Computed values

compound, system, functional, remark, lower bound on log10(r_uptake on Mo(110) / r_uptake on Ta2O5) at 550 °C, upper limit of log10 of the uptake rate on Mo(110) over that on Ta2O5 at 550 °C
pristine Mo(110) compared to a-Ta2O5 with a surface OH density of 4.7 per nm², "initial uptake of MoCl5 after the inhibitor pyridine (100 Pa; a layer with a one-molecule gap in each cell wherever it stays), precursor at 10 Pa", transition-state theory on optB88-vdW//r2SCAN+rVV10 (no better than guessing on published processes), "r2SCAN+rVV10 missed its lab check on sticking probabilities; first steps on ideal surfaces, not a film's selectivity; one patch of a glass that a learned potential made; the limits are for a further step that takes 1 s or no time; the slab has a lower form; this approach missed its lab check on selectivity; uptake on Mo(110) may be too high; uptake on Ta2O5 may be too high", -2.6, 0.0